Simulation summary

trigonal W2Se3Te [P-3m1]
functional: vdW-DF-C09
remark: doubtful
electron effective mass m*: 0.53 m_e

tetragonal Zr2PbCaO6 [P4/mmm]
functional: DFT (PBEsol)
electron effective mass m*: 0.64 m_e